Computed values

* SnB₂O₃H₂ (#157): SCAN+rVV10 mean atomic volume 10 A^3/atom